First-principles data

Calculations on a boron dopant on a carbon site (B(C)) in trigonal TaWC in P3m1 (1 out of 9) with DFT (PBEsol) yield a DOS within ~0.4 eV of E_F of 0.340 states/eV per atom. With DFT (PBEsol), we obtain for monoclinic Ta2TiNbB4 in P2/m a DOS within ~0.4 eV of E_F of 0.243 states/eV per atom. Calculations on Cu substituting for Mg in Mg in Fm-3m (1 in 27) with DFT (PBE) (remark: doubtful: the k-mesh, or the interpolation on it, may be too coarse) yield a DOS within ~0.4 eV of E_F of 0.452 states/eV per atom. Calculations on tetragonal ordered FeS0.5Se0.5 in P4/nmm (biaxially strained by +1.5% in the (001) plane) with rev-vdW-DF2 (remark: doubtful) yield a DOS within ~0.4 eV of E_F of 0.691 states/eV per atom. Calculations on a neutral germanium-on-silicon antisite (Ge(Si)) (site 1 of 2) in orthorhombic Si2CGe in Pmc2_1 (cell size N_atoms = 32) with PBE+D3(BJ) yield a DOS within ~0.4 eV of E_F of 0.104 states/eV per atom. Calculations on a magnesium dopant on a silver site (Mg(Ag)) in tetragonal AgCuIn4 in I422 (x_Mg = 25%) with DFT (PBE) yield a DOS within ~0.4 eV of E_F of 0.404 states/eV per atom. With rev-vdW-DF2, we obtain for monoclinic ordered HfS0.5SeTe0.5 in Pm a DOS within ~0.4 eV of E_F of 0.101 states/eV per atom. Calculations on a neutral cobalt-on-silicon antisite (Co(Si)) (next to 4 Ni) in orthorhombic CoNi3Si8 in Pmmm (cell size N_atoms = 24) with SCAN yield a DOS within ~0.4 eV of E_F of 0.365 states/eV per atom. With DFT (PBEsol), we obtain for Ti5NbRu6 in I4/mmm a DOS within ~0.4 eV of E_F of 0.500 states/eV per atom. Calculations on a neutral aluminum-on-cobalt antisite (Al(Co)) in monoclinic CoAl5 in P2/m (cell size N_atoms = 36) with DFT-LDA yield a DOS within ~0.4 eV of E_F of 0.398 states/eV per atom. With rev-vdW-DF2, we obtain for a neutral selenium vacancy (V(Se)) in trigonal ordered Ti0.5Zr0.5SSe in P-3m1 (cell size N_atoms = 24) a DOS within ~0.4 eV of E_F of 0.528 states/eV per atom. With rev-vdW-DF2, we obtain for a neutral platinum vacancy (V(Pt)) in rhombohedral PtNiTe2 in R3m (28-atom supercell at +1.5% (0001) epitaxial strain) a DOS within ~0.4 eV of E_F of 0.545 states/eV per atom.